amorphous HfO2 with 6.7 OH groups/nm², Hf atom (in C6H18HfN3; bonded to 3 N, and to 2 O of the surface) of the adsorbed product of the step O-H* + Hf(NMe2)4 → O-Hf(NMe2)3* + HNMe2, surface coverage 0.84 nm⁻²; PBEsol ΔSCF on r2SCAN+rVV10 geometries (remark: not checked against measurements; one small patch, and a learned potential made the glass; the product may have lower forms; less sure for a transition metal in a compound); core-level Hf 4f7/2 binding-energy shift (relative to Hf bonded to 4 N in gaseous Hf(NMe2)4) -0.24 eV
dried amorphous SiO2 substrate with exposed, strained silicon sites and 1.4 × 10¹⁴ free OH groups per cm², Hf atom (bonded to O and 11 C, and to O of the surface) of intact adsorbed Hf(MeCp)2Me(OMe), surface coverage 0.69 nm⁻²; PBEsol ΔSCF on r2SCAN+rVV10 geometries (remark: not checked against measurements; one small patch, and a learned potential made the glass; the surface is metastable, as it has a lower form; less sure for a transition metal in a compound); core-level Hf 4f7/2 binding-energy shift (relative to Hf bonded to O and 11 C in gaseous Hf(MeCp)2Me(OMe)) 0.45 eV